Simulation summary

| Formula | Case | Method | Shortest Cl-W distance from the solute [Å] | Shortest Cl-Si distance from the solute [Å] | Bader charge of the Cl solute [e] | Voronoi volume of the Cl solute [Å³] |
|---|---|---|---|---|---|---|
| Cl occupying Si sites at the (211) twin boundary of C11b WSi2 | optimal segregation site, A = 0.85 nm² per solute atom | r²SCAN | 2.38 | 2.64 | -0.70 | 15.9 |